{"formula": "a-InGaZnO4 model prepared by cooling at 270 K/ps", "case": "O atom (bonded to 1 In, 1 Ga and 2 Zn; 3.79 Å from the defect) at an O vacancy holding two H (charge 0; as two H on metals; the missing O was bonded to 2 In and 2 Zn; nearest metals Zn at 1.8 Å, Zn at 2.0 Å, In at 2.2 Å, Ga at 3.4 Å and Ga at 3.5 Å)", "xc": "LAK on r2SCAN geometries", "remark": "such values missed their lab check; a learned potential made the glass; includes a lasting rearrangement of the glass", "¹⁷O C_Q [MHz]": 0.90}